{"compound": "clean Si(100)-p(2×2) asymmetric-dimer surface after addition of 13.5 F/nm²", "system": "one impact of a neutral 50 eV Ar atom, incidence at 30° to the normal, projectile path 1.53 Å from F raised 1.0 Å above the top and 1.74 Å from F raised 0.9 Å above the top, 0 K slab, depths from the highest atom of the host, negative above it", "method": "r2SCAN molecular dynamics", "remark": "one trajectory, not a mean", "Ek(projectile) at t = 27 fs [eV]": 35.85, "Ek(projectile) at t = 32.3 fs [eV]": 21.72, "Ek(projectile) at t = 36.2 fs [eV]": 11.30, "Ek(projectile) at t = 74.3 fs [eV]": 1.68, "Ek(projectile) at t = 226.9 fs [eV]": 0.63, "Ek(projectile) at t = 319.3 fs [eV]": 0.91}
{"compound": "Cu", "space_group": "Fm-3m", "system": "ordered Ta-for-Cu substitution (1 per 16 Cu sites), Cu15Ta cell with Im-3m symmetry, no net charge", "method": "r²SCAN", "average lattice constant a (per host unit cell) [angstrom]": 3.623}
{"compound": "a 5-atom Bi cluster on bare RuO2(110)", "system": "lowest form found, unreacted with the surface", "method": "RPBE", "remark": "the same calculation in r2SCAN+rVV10 missed its lab check; the slab's magnetism may be an artefact", "binding energy per atom relative to isolated adatoms (positive = bound) [eV]": 0.51, "energy to remove one atom from the cluster as an isolated adatom [eV]": 0.46, "cluster binding energy per atom with respect to atoms in vacuum (> 0 if bound) [eV]": 2.22, "ΔE of fission into supported clusters of size 3 and 2 [eV]": -0.01}
{"compound": "pristine MgO(100)", "system": "etch step *MgCl + HCl(g) → *MgCl-Cl + H (on 1 O) (HCl splitting its H-Cl bond; once the site has reacted with 1 HCl), supercell cross-section 1.41 nm²", "method": "r2SCAN+rVV10", "HOMO level of the slab before the etch step (E_vac = 0) [eV]": -6.33, "LUMO level of the slab before the etch step (E_vac = 0) [eV]": -2.18}
{"compound": "amorphous In-Zn oxide (In:Zn = 2:1)", "system": "O atom (bonded to 3 In and 1 Zn at 2.08 to 2.36 Å), defect-free, quenched sample 5", "method": "r2SCAN with semicore states", "remark": "such values missed their lab check; a learned potential made the glass", "¹⁷O quadrupole coupling C_Q (eQV_zz/h) [MHz]": 3.17}
{"compound": "amorphous mixed oxide of indium, gallium and zinc in the atomic proportions 10:1:1", "system": "O atom (bonded to 4 In at 2.13 to 2.35 Å), quenched structure 6, no defects", "method": "r2SCAN with semicore states", "remark": "such values missed their lab check; a learned potential made the glass; the sign means little, as η is near 1", "¹⁷O quadrupole coupling C_Q (eQV_zz/h) [MHz]": -3.57}
{"compound": "bare rutile SnO2(110)", "system": "ordered monolayer of the carboxylic acid C9H18O2 (R-COOH → RCOO* + H*, R = octyl, H* on a surface anion), 3.11 molecules per nm², 2 per cell", "method": "optB88-vdW on rev-vdW-DF2 geometries", "remark": "not checked against measurements; sensitive to the slab's thickness", "monolayer formation energy per molecule from the uncoated substrate and the vapor (negative values favorable) [eV]": -3.25}
{"compound": "a free-standing (011) film of 5 cation layers cut from polar orthorhombic (Pmn21) HfO2", "system": "indexed on a 3.4 × 5.1 × 3.8 Å cell, with 2 × (O replaced by 2 F) on each face per 43 Å² cell, faces named by its polarization as cut", "method": "r2SCAN on r2SCAN+rVV10 geometries", "remark": "not checked against measurements", "parent bulk phase energy with the monoclinic (P21/c) bulk set to zero [meV per cation]": 125.0}
{"compound": "amorphous indium-zinc oxide (1:2 In:Zn)", "system": "O atom (bonded to 1 In and 3 Zn; 3.40 Å from the defect) at an O vacancy (charge +2; the missing O was bonded to 1 In and 3 Zn; nearest metals Zn at 2.5 Å, In at 2.8 Å, Zn at 2.9 Å, Zn at 3.0 Å and Zn at 3.1 Å)", "method": "r²SCAN", "remark": "such values missed their lab check; a learned potential made the glass", "¹⁷O quadrupole coupling C_Q (eQV_zz/h) [MHz]": 1.95, "asymmetry ηQ of the quadrupole coupling tensor": 0.56}
{"compound": "Q³ α-cristobalite SiO2(101) surface (4.9 SiOH nm⁻²)", "system": "band of the Hf-C stretch of CH3 bonded to Hf (mixed with the torsion of OH bonded to Si; one mode per cell) at the reacting site after the step O-H* + Hf(MeCp)2Me(OMe) → O-Hf(MeCp)2Me* + MeOH, supercell cross-section 1.6 nm²", "method": "rev-vdW-DF2", "remark": "such values missed their lab check in r2SCAN+rVV10; the product may have lower forms", "harmonic normal-mode frequency [cm-1]": 450}
{"compound": "GaInO4Zn", "space_group": "P2/m", "system": "complex formed by a vacancy on the Ga sublattice and a Zn antisite on the Ga site, ordered cations, spin moment of 0 μB in the -2 charge state and 1 μB in the -3 charge state, with the -2 state in a metastable geometry", "method": "DD-r2SCAN", "remark": "one charge is never the lowest (negative U); may be a broken-symmetry spin state; the pair isn't bound at some charges; such values missed their lab check", "photon energy of vertical emission on electron capture at charge -2, if radiative [eV]": 0.51, "vertical photoionization energy for electron emission from charge state -3 [eV]": 2.92, "vertical luminescence energy for valence-band hole capture, initial defect charge -3 [eV]": 1.16, "vertical optical ionization energy, hole to the valence band, initial charge state -2 [eV]": 3.57}
{"compound": "N_O defect near the interface of SiO2 with the polar faces of Al0.25Ga0.75N", "system": "1.2 Å into the amorphous SiO2 from interface 2, the N face, (000-1), of Al0.25Ga0.75N against SiO2, at a site bonded to 2 Si, Fermi level at the VBM of Al0.25Ga0.75N, against N2 molecules and O2 molecules", "method": "r²SCAN", "remark": "one site in one model; includes a wider rearrangement of the stack; not converged with the cell's size; not checked against measurements", "ΔEf, charge state +2 [eV]": 2.02, "ΔEf, charge state +1 [eV]": 2.12}
{"compound": "(111) face of bare aluminum", "system": "ordered monolayer of the amine C4H11N (R-NH2 → RNH2*, R = butyl), areal density 4.15 nm⁻², 2-molecule supercell", "method": "BEEF-vdW on rev-vdW-DF2 geometries", "remark": "this kind of calculation missed its lab check; such changes were mostly too negative; a thicker slab binds a little more weakly; its size may be too small, as electrons may leak into the layer", "WF shift vs. uncoated substrate [eV]": -2.13}
{"compound": "B2Nb", "space_group": "P6/mmm", "system": "Mn in an interstitial position", "method": "RPBE on r2SCAN geometries", "remark": "not checked against measurements; it pushes an atom of B off its site", "solution energy of Mn relative to bulk Mn [eV]": 5.56}
{"compound": "gas-phase dissociation LaEt2(NH2) → LaEt2 + NH2", "method": "CCSD(T)//ωB97X-D3(BJ)", "remark": "not checked against measurements", "dissociation energy at 0 K [eV]": 4.06}
{"compound": "amorphous indium-zinc oxide (5:1 In:Zn)", "system": "In atom (bonded to 6 O; 3.92 Å from the defect) at an O vacancy holding one H (charge +1; as H on metal; the missing O was bonded to 3 In; nearest metals In at 1.9 Å, In at 2.0 Å, In at 2.1 Å, Zn at 3.5 Å and In at 3.5 Å)", "method": "LAK on r2SCAN geometries", "remark": "such values missed their lab check, which had only other elements; a learned potential made the glass", "C_Q(¹¹⁵In) [MHz]": -210}